Cs2PbSn in No. 15 by r2SCAN+rVV10 -> density 5.12 g/cm³, energy above competing phases 19 meV/atom, cohesive energy 2.44 eV/atom